Computed values

| Crystal | Symmetry | Functional | Result |
|---|---|---|---|
| TaAgAl2 | P4/mmm | r2SCAN meta-GGA | mean Bader basin volume (Ta) 19.6 Å³; mean Bader basin volume (Ag) 20.1 Å³; mean Bader basin volume (Al) 12.9 Å³ |
| La<sub>6</sub>HfO<sub>12</sub> (lanthanum hafnium oxide) | R-3, rhombohedral | r2SCAN meta-GGA | mean Bader basin volume (La) 18.7 Å³; mean Bader basin volume (Hf) 10.5 Å³; mean Bader basin volume (O) 15.6 Å³ |
| Y<sub>2</sub>Co<sub>3</sub> intermetallic | Immm, orthorhombic | r2SCAN meta-GGA | mean Bader basin volume (Y) 16.2 Å³; mean Bader basin volume (Co) 19.1 Å³ |
| Tl<sub>2</sub>CdNiF<sub>6</sub> (thallium cadmium nickel fluoride) | Fm-3m, cubic | r2SCAN+U | mean Bader basin volume (Tl) 25.8 Å³; mean Bader basin volume (Cd) 13.4 Å³; mean Bader basin volume (Ni) 8.6 Å³; mean Bader basin volume (F) 13.1 Å³ |
| C<sub>5</sub>H<sub>6</sub>ClCrNO<sub>3</sub> | Cc, monoclinic | r2SCAN+rVV10 | mean Bader basin volume (N) 12.8 Å³; mean Bader basin volume (H) 5.0 Å³; mean Bader basin volume (Cr) 7.7 Å³; mean Bader basin volume (C) 11.0 Å³; mean Bader basin volume (O) 18.3 Å³; mean Bader basin volume (Cl) 32.3 Å³ |
| Hf<sub>4</sub>Ti<sub>3</sub> intermetallic | P6<sub>3</sub>/m, hexagonal | r2SCAN meta-GGA | mean Bader basin volume (Hf) 23.4 Å³; mean Bader basin volume (Ti) 16.0 Å³ |
| Bi3HfNbO9 | P2_1, No. 4 | r2SCAN meta-GGA | mean Bader basin volume (Bi) 18.6 Å³; mean Bader basin volume (Hf) 10.3 Å³; mean Bader basin volume (Nb) 9.3 Å³; mean Bader basin volume (O) 13.7 Å³ |
| C<sub>9</sub>H<sub>5</sub>Cl<sub>2</sub>NO | P2/c, monoclinic | r2SCAN+rVV10 | mean Bader basin volume (C) 9.2 Å³; mean Bader basin volume (H) 5.1 Å³; mean Bader basin volume (O) 16.3 Å³; mean Bader basin volume (N) 13.9 Å³; mean Bader basin volume (Cl) 29.9 Å³ |
| LiTaO<sub>3</sub> (lithium tantalum oxide) | P4/mbm, tetragonal | r2SCAN meta-GGA | mean Bader basin volume (Li) 4.0 Å³; mean Bader basin volume (Ta) 8.8 Å³; mean Bader basin volume (O) 14.6 Å³ |
| YRh<sub>8</sub>P<sub>2</sub> (yttrium rhodium phosphide) | C2/m, monoclinic | r2SCAN meta-GGA | mean Bader basin volume (Y) 14.1 Å³; mean Bader basin volume (Rh) 15.4 Å³; mean Bader basin volume (P) 12.3 Å³ |
| Zr<sub>8</sub>Mn intermetallic | I4/mmm, tetragonal | r2SCAN meta-GGA | mean Bader basin volume (Zr) 22.3 Å³; mean Bader basin volume (Mn) 23.2 Å³ |
| Sr<sub>3</sub>LuIrO<sub>6</sub> (strontium lutetium iridium oxide) | R-3c, rhombohedral | r2SCAN meta-GGA | mean Bader basin volume (Sr) 16.1 Å³; mean Bader basin volume (Lu) 12.5 Å³; mean Bader basin volume (Ir) 12.9 Å³; mean Bader basin volume (O) 13.6 Å³ |
| Y<sub>2</sub>Ni<sub>2</sub>Pt<sub>5</sub>Al intermetallic | P4/mbm, tetragonal | r2SCAN meta-GGA | mean Bader basin volume (Y) 13.3 Å³; mean Bader basin volume (Ni) 11.1 Å³; mean Bader basin volume (Pt) 21.2 Å³; mean Bader basin volume (Al) 7.8 Å³ |
| Cs<sub>3</sub>MgBr<sub>6</sub> (cesium magnesium bromide) | Cmc2<sub>1</sub>, orthorhombic | r2SCAN+rVV10 | mean Bader basin volume (Cs) 40.3 Å³; mean Bader basin volume (Mg) 6.3 Å³; mean Bader basin volume (Br) 43.8 Å³ |
| V<sub>4</sub>AuGaC<sub>2</sub> (vanadium gold gallium carbide) | P-6m2, hexagonal | r2SCAN meta-GGA | mean Bader basin volume (V) 9.2 Å³; mean Bader basin volume (Au) 20.6 Å³; mean Bader basin volume (Ga) 18.0 Å³; mean Bader basin volume (C) 10.5 Å³ |
| NbMoCo<sub>6</sub> intermetallic | Pmm2, orthorhombic | r2SCAN meta-GGA | mean Bader basin volume (Nb) 12.7 Å³; mean Bader basin volume (Mo) 13.8 Å³; mean Bader basin volume (Co) 11.8 Å³ |
| K<sub>4</sub>Ge<sub>9</sub>O<sub>20</sub> | I4<sub>1</sub>/a, tetragonal | r2SCAN meta-GGA | mean Bader basin volume (K) 20.3 Å³; mean Bader basin volume (Ge) 7.1 Å³; mean Bader basin volume (O) 16.0 Å³ |
| ScHf2TaCo8 | R3m | r2SCAN meta-GGA | mean Bader basin volume (Sc) 9.9 Å³; mean Bader basin volume (Hf) 13.5 Å³; mean Bader basin volume (Ta) 15.9 Å³; mean Bader basin volume (Co) 13.5 Å³ |
| Fr2GeAs2 | Ibam | r2SCAN+rVV10 | mean Bader basin volume (Fr) 45.4 Å³; mean Bader basin volume (Ge) 18.1 Å³; mean Bader basin volume (As) 39.6 Å³ |
| Ba<sub>3</sub>RhCu intermetallic | P2<sub>1</sub>/m, monoclinic | r2SCAN meta-GGA | mean Bader basin volume (Ba) 37.4 Å³; mean Bader basin volume (Rh) 37.6 Å³; mean Bader basin volume (Cu) 35.1 Å³ |
| TiNb3Al2C2 | P3m1 | r2SCAN meta-GGA | mean Bader basin volume (Ti) 10.1 Å³; mean Bader basin volume (Nb) 14.6 Å³; mean Bader basin volume (Al) 19.0 Å³; mean Bader basin volume (C) 11.4 Å³ |
| PaTa3O10 | Fddd | r2SCAN meta-GGA | mean Bader basin volume (Pa) 16.5 Å³; mean Bader basin volume (Ta) 9.0 Å³; mean Bader basin volume (O) 14.6 Å³ |
| MoGeAs | C2/m, monoclinic | r2SCAN meta-GGA | mean Bader basin volume (Mo) 14.9 Å³; mean Bader basin volume (Ge) 17.4 Å³; mean Bader basin volume (As) 18.2 Å³ |
| MgGeTe<sub>2</sub> | R-3m, rhombohedral | r2SCAN+rVV10 | mean Bader basin volume (Mg) 7.0 Å³; mean Bader basin volume (Ge) 19.7 Å³; mean Bader basin volume (Te) 39.6 Å³ |